An O atom (bonded to 2 In, 1 Ga and 1 Zn; 3.77 Å from the defect) at an O vacancy holding two H (charge 0; as two H on metals; the missing O was bonded to 1 In, 1 Ga and 2 Zn; nearest metals Ga at 1.9 Å, Zn at 2.2 Å, In at 2.4 Å, Zn at 2.5 Å and Ga at 3.5 Å) in amorphous InGaZnO4 (cooled at 3 K/ps) was studied in HSE06 on r2SCAN geometries (remark: such values missed their lab check; a learned potential made the glass), where its quadrupole coupling C_Q of ¹⁷O equals -2.81 MHz.